{"formula": "ligand-exchange pathway from Pt(CH3)F5 + Al(CH3)3 to Pt(CH3)2F4 + Al(CH3)2F in the gas phase", "xc": "transition-state theory with Eckart tunneling on r²SCAN-D4//ωB97X-D3(BJ)", "remark": "not checked against measurements; in ωB97M-V at 300 °C it's limited by collisions, so only an upper bound; a species has a lower, rearranged form; a lower saddle may exist; needs a change of spin, so may be far slower; overstated, as the saddle lies below the reactants; the pair may be trapped as a complex; a path in another spin may be far faster; strong spin-orbit coupling is left out; a species is a high-lying triplet, not what would really form", "log10 of the high-pressure-limit rate constant (cm³ molecule⁻¹ s⁻¹) for the triplet pathway at 100 °C": -9.5, "log10 of the high-pressure-limit rate constant (cm³ molecule⁻¹ s⁻¹) for the triplet pathway at 200 °C": -9.5, "log10 of the high-pressure-limit rate constant (cm³ molecule⁻¹ s⁻¹) for the triplet pathway at 300 °C": -9.4, "log10 of the high-pressure-limit rate constant (cm³ molecule⁻¹ s⁻¹) for the triplet pathway at 400 °C": -9.4}
{"formula": "Cl-covered Si(100)-p(2×1) with all dimers doubly occupied (one Cl per dimer Si)", "case": "Al atom (in CH4Al; bonded to H and C, and to 2 Cl of the surface) of reacted AlHMe2 (split into CH4AlCl (with Cl from the slab, on Cl) and CH3 (on Si)), adsorbed at an areal density of 0.85/nm²", "xc": "HSE06 ΔSCF on r²SCAN+rVV10 geometries", "remark": "its lab check passed, but had no case like this; its calibration, in a metal, may not carry over; other products may be lower", "Al 2p3/2 core ionization energy (relative to the vacuum level of the surface with no adsorbate, calibrated using one experimental peak) [eV]": 78.85}
{"formula": "wurtzite aluminum nitride", "sg": "P63mc", "case": "Mg_Al-Vac_N associate, charge +1, spin 1/2, about Cs symmetry, nucleus: Al with 4 N at 1.86 to 1.92 Å, 2.97 Å from the atom with the most spin, mean of 2 alike", "xc": "DD-PBE0 on HSE06 geometries", "remark": "rough, as it's sensitive to the k-mesh; the isotropic part lacks core polarization", "isotropic component of the aluminum-27 hyperfine interaction [MHz]": 9.18, "axial part b of the aluminum-27 hyperfine interaction (A∥ = A_iso + 2b) [MHz]": 0.64}
{"formula": "hydroxylated monoclinic HfO2(001), with 7.6 bridging OH per nm²", "case": "reaction O-H* + O-Ta(NMe2)4* → (O)2Ta(NMe2)3* + HNMe2 (later ligand exchange; following O-H* + Ta(NMe2)5 → O-Ta(NMe2)4* + HNMe2; the grafted Ta is bonded to two O and one OH of the surface), simulation box cross-sectional area: 1.06 nm2", "xc": "HSE06-D3(BJ)//r²SCAN+rVV10", "remark": "r2SCAN+rVV10 missed its lab check on barriers; a higher saddle may lie on the way", "activation energy [eV]": 0.13, "E_a,rev (from adsorbed products) [eV]": 1.15}
{"formula": "O-site N with added H close to the a-Al2O3/a-InGaZnO4 interface", "case": "0.2 angstroms inside the InGaZnO4 (amorphous) from interface 1", "xc": "TASK", "remark": "one site in one model; the passivant doesn't stay bonded at the defect; includes a wider rearrangement of the stack; its depth differs with its charge; the same calculation in HSE06 missed its lab check", "ε(+5/0) − E_VBM, a-InGaZnO4 [eV]": 1.02}
{"formula": "amorphous InGaZnO4 of low density (5.24 g/cm³)", "case": "Ga atom (bonded to 4 O; 2.85 Å from the defect) at an O vacancy with one H 2.8 Å away (charge -1; as H on metal; the missing O was bonded to 2 Ga and 2 Zn; the metals nearest to the vacant site are Ga at 1.5 Å, Ga at 1.6 Å, Zn at 2.5 Å, Zn at 2.8 Å and Ga at 3.6 Å)", "xc": "LAK on r²SCAN geometries", "remark": "such values missed their lab check; a learned potential made the glass; metals trap two of the electrons, and in HSE06 such forms are almost never as stable as charge +1; the sign means little, as η is near 1", "quadrupole interaction constant C_Q of the ⁷¹Ga nucleus [MHz]": 15.9}
{"formula": "Al", "sg": "Fm-3m", "case": "S on Al's site", "xc": "RPBE", "remark": "the same calculation in PBEsol missed its lab check", "algebraically smallest eigenvalue of P_ij, the elastic dipole tensor (positive if the crystal expands) [eV]": 1.9, "second-largest principal component of the elastic dipole tensor (positive if the defect expands the lattice) [eV]": 4.0, "P_1 (elastic dipole principal values ordered P_1 ≥ P_2 ≥ P_3, positive for dilatation of the crystal) [eV]": 4.0}
{"formula": "zinc-blende ZnSe", "sg": "F-43m", "case": "Ge on Zn's site, net spin 0 μB at charge +2 and 1 μB at charge +1", "xc": "DFT (r2SCAN)", "mass-weighted displacement ΔQ between charge states +2 and +1 [amu^½ Å]": 3.13, "peak atomic displacement for the +2/+1 charge-state pair [Å]": 0.14}